Simulation summary

crystal, space group, expt., functional, Δn (HSE06), HSE06 refractive index
tellurite (TeO2), -, "size of the birefringence 0.35 (tellurite, single crystal, at 671 nm), refractive index 2.18 (tellurite, orthorhombic, at 671 nm)", "HSE06, on the structure from r2SCAN, of the electrons alone, at long wavelengths", 0.290, 2.075
dolomite-type MgCdC2O6, -, -, "HSE06, on the structure from r2SCAN, of the electrons alone, at long wavelengths", 0.195, 1.686
trigonal LaBeO4B, "P3, #143", -, "HSE06, on the structure from r2SCAN, of the electrons alone, at long wavelengths", 0.089, 1.876
libethenite-type Zn2PO5H, -, "Zn2PO5H (tarbuttite, P-1): refractive index 1.66 (at 589 nm, least principal value)", "HSE06, on the structure from r2SCAN, of the electrons alone, at long wavelengths", 0.033, 1.653